Computed values

amorphous In2O3 (in cells of 150 atoms)
functional: r2SCAN meta-GGA
remark: a learned potential made the glass
mean In-O bond length: 2.190 Å
mean coordination number of In: 5.65
mean coordination number of O: 3.77

amorphous In-Mg-Zn oxide (In:Mg:Zn = 3:1:2)
functional: r2SCAN meta-GGA
remark: a learned potential made the glass; not checked against measurements
mean In-O bond length: 2.176 Å
mean Mg-O bond length: 2.057 Å
mean Zn-O bond length: 2.015 Å
mean coordination number of In: 5.38
mean coordination number of Mg: 4.71
mean coordination number of Zn: 4.23

a-InTaO_x (In:Ta = 5:1)
functional: r2SCAN meta-GGA
remark: a learned potential made the glass; not checked against measurements
mean In-O bond length: 2.187 Å
mean Ta-O bond length: 2.016 Å
mean coordination number of In: 5.62
mean coordination number of Ta: 6.00
mean coordination number of O: 3.41